Calculated properties

Sc2RhGe2 in C2/m; r2SCAN; imaginary dielectric function ε_2 (interband only) at 0.5 eV 46; imaginary dielectric function ε_2 (interband only) at 0.75 eV 31; imaginary dielectric function ε_2 (interband only) at 1 eV 22; imaginary dielectric function ε_2 (interband only) at 1.25 eV 25; imaginary dielectric function ε_2 (interband only) at 1.5 eV 22; imaginary dielectric function ε_2 (interband only) at 2 eV 17
Pd6Cu5Ge in Cmmm; r2SCAN; imaginary dielectric function ε_2 (interband only) at 3 eV 10; imaginary dielectric function ε_2 (interband only) at 5 eV 5.4
Sc₆CuAu₅ in Cmmm, orthorhombic; r2SCAN; imaginary dielectric function ε_2 (interband only) at 3 eV 7.6; imaginary dielectric function ε_2 (interband only) at 5 eV 8.1
Ba₃Cu₄P₄ in P-3m1, trigonal; r2SCAN; imaginary dielectric function ε_2 (interband only) at 3 eV 6.9; imaginary dielectric function ε_2 (interband only) at 5 eV 8.0